{"compound": "Co-In compound Co3In", "space_group": "Pm-3m", "method": "DFT-HSE06", "calculated energy gap [eV]": 0.00}
{"compound": "HfTi4C2N3", "space_group": "R3m", "system": "zirconium at the titanium position (ZrTi) (site 3 of 4), on 1 of 16 sublattice sites", "method": "MACE-MPA-0 (machine-learned potential)", "substitutional energy [eV]": 0.33}
{"compound": "ZrSn3S4Se4", "space_group": "C2/m", "system": "arsenic at the sulfur position (AsS) (next to 3 Sn), 12.5% As doping", "method": "DFT-HSE06", "calculated max. energy gap near EF [eV]": 0.439, "calculated HOMO-LUMO gap [eV]": 0.000}
{"compound": "HfTi2MoN4 (hafnium titanium molybdenum nitride)", "space_group": "P-3m1", "system": "neutral missing nitrogen atom (VN) (next to 3 Mo and 3 Ti), vs. pure elements, 32 atoms/cell", "method": "rMS-RPBEl", "remark": "doubtful: it includes the strain energy of another functional's geometry", "energy of formation [eV]": 2.69}
{"compound": "Ta3Si5Ge", "space_group": "C2", "method": "DFT-r2SCAN", "calculated energy gap [eV]": 0.00}
{"compound": "Fe2B3 (iron boride)", "space_group": "P63/mmc", "system": "nickel at the iron position (NiFe), 6.25% Ni doping", "method": "DFT-r2SCAN", "electronic DOS in a window of about ±0.4 eV centered on the Fermi energy [states/eV per atom]": 0.349}
{"compound": "InAlS3 (indium aluminum sulfide)", "space_group": "C2/m", "system": "two-dimensional (2D) nanosheet, 2L", "method": "rVV10", "calculated smallest valence-to-conduction band gap at the same k-point [eV]": 1.291}
{"compound": "CaRuO4", "space_group": "I41", "system": "neutral Ca interstitial, 24-atom cell", "method": "TASK", "M_tot per cell [μB]": 2, "highest spin moment of any atom [μB]": 0.905}
{"compound": "ordered CdS0.2Se0.8", "space_group": "I-4m2", "system": "(100) facet, thickness t = 6.4 Å", "method": "DFT-HSE06", "⟨dNN⟩ [angstrom]": 2.575, "distance between the top and bottom atomic planes of the slab [angstrom]": 4.658, "smallest interatomic separation [angstrom]": 2.483}
{"compound": "Pt-Co-Ni-Ga compound Pt2CoNiGa2", "space_group": "P-1", "method": "PBEsol+DMFT", "max. long-lived d moment (PM state) [μB]": 1.046, "max. instantaneous d moment [μB]": 1.638, "mass enhancement m*/m": 2.604}
{"compound": "Cs2SbOF5", "space_group": "I4mm", "system": "(100) facet, thickness t = 12.6 Å", "method": "DFT-HSE06", "⟨dNN⟩ [angstrom]": 2.185, "distance between the top and bottom atomic planes of the slab [angstrom]": 12.00, "smallest interatomic separation [angstrom]": 1.829}
{"compound": "Zr-V-Cr compound Zr2V3Cr", "space_group": "R-3m", "method": "DFT-r2SCAN", "electronic DOS in a window of about ±0.4 eV centered on the Fermi energy [states/eV per atom]": 1.318}
{"compound": "Fe-Co-Ni compound Fe2CoNi4", "space_group": "R3m", "system": "(11-20) facet, thickness t = 6.2 Å", "method": "DFT-PBEsol", "E_vac − EF [eV]": 4.49}
{"compound": "Pt4B (platinum boride)", "space_group": "R-3m", "system": "(0001) facet, thickness t = 21.0 Å", "method": "DFT-r2SCAN", "calculated energy gap [eV]": 0.00}
{"compound": "Nb-W-Mo compound NbW2Mo", "space_group": "Fm-3m", "system": "(110) facet, thickness t = 9.0 Å", "method": "HSEsol+SOC", "remark": "doubtful: it includes the strain energy of another functional's geometry", "specific surface energy [J/m²]": 3.52}
{"compound": "Sc-Hf-Pt compound ScHf3Pt2", "system": "thin film exposing the (110) face, ca. 8 Å thick, in the ordered crystal's own setting, outermost Sc sites occupied by Y", "method": "DFT-PBEsol", "electronic DOS in a window of about ±0.2 eV centered on the Fermi energy [states/eV per atom]": 0.940}